Calculated properties

formula  method  remark  result
cubic PtAl(100)/wolframite indium niobate (111̄) junction  r²SCAN+rVV10  this method failed a lab check: work of separation  work of separation 1.38 J/m²
P63/mmc K3As(0001) on R-3 MgPSe3(0001)  r²SCAN+rVV10  -  work of separation 0.458 J/m²; shortest distance across 3.24 Å; interface dipole -2.65 eV
Ima2 Ca2Al2O5(110) on P42/mnm SnO2(100)  r²SCAN+rVV10  -  work of separation 1.39 J/m²; shortest distance across 1.77 Å; interface dipole -2.21 eV
orthorhombic barium germanate (001)/tetragonal magnesium fluoride (110) junction, coincidence cell 2  r²SCAN+rVV10  -  work of separation 0.654 J/m²; shortest distance across 2.00 Å; interface dipole -1.68 eV
Fm-3m CrN(100) on Fm-3m MgO(100)  r²SCAN+rVV10  -  work of separation 2.98 J/m²; shortest distance across 2.11 Å; interface dipole 1.90 eV
monoclinic scandium niobate (010)/monoclinic tantalum pentoxide (110) junction, coincidence cell 2  r²SCAN+rVV10  -  work of separation 1.34 J/m²; shortest distance across 1.99 Å; interface dipole 0.328 eV
C2/m Nb2Se(001) on P6/mmm MgB2(10-11)  r²SCAN+rVV10  -  work of separation 1.49 J/m²; shortest distance across 2.21 Å; contact potential 0.0619 eV
hexagonal Nb₂AlC(0001)/cubic titanium nitride (100) junction  r²SCAN+rVV10  -  work of separation 2.98 J/m²; shortest distance across 2.21 Å; contact potential 2.09 eV
monoclinic molybdenum dioxide (010)/rhombohedral In₆WO₁₂(0001) junction  r²SCAN+rVV10  this method failed a lab check: work of separation  work of separation 1.10 J/m²
hexagonal chromium antimonide (101̄0)/B20 PdGa(110) junction  r²SCAN+rVV10  -  work of separation 2.05 J/m²; shortest distance across 2.59 Å; contact potential 0.281 eV
cubic indium phosphide (110)/cubic bismuth orthosilicate (110) junction  r²SCAN+rVV10  -  work of separation 0.558 J/m²; shortest distance across 1.63 Å; interface dipole 0.0959 eV
orthorhombic palladium tetrafluoride (010)/tetragonal bismuth oxychloride (001) junction  r²SCAN+rVV10  -  work of separation 0.297 J/m²; shortest distance across 2.70 Å; interface dipole 2.27 eV